{"formula": "CaPd3V4O12", "sg": "R-3", "xc": "r²SCAN+U", "EFG Vzz (Ca) [×10²¹ V/m²]": -0.67, "asymmetry parameter of the electric field gradient at Ca": 0.20, "Ca quadrupolar coupling magnitude [MHz]": 0.659, "maximum calcium nuclear quadrupole resonance (NQR) frequency [MHz]": 0.141}
{"formula": "ZrNb₂Ga₄", "sg": "I4/mmm", "xc": "r²SCAN", "Nb quadrupolar coupling magnitude [MHz]": 68.7, "maximum niobium nuclear quadrupole resonance (NQR) frequency [MHz]": 11.4, "EFG Vzz (Ga) [×10²¹ V/m²]": -8.25, "asymmetry parameter of the electric field gradient at Ga": 0.24, "Ga quadrupolar coupling magnitude [MHz]": 34.1, "maximum gallium nuclear quadrupole resonance (NQR) frequency [MHz]": 17.2}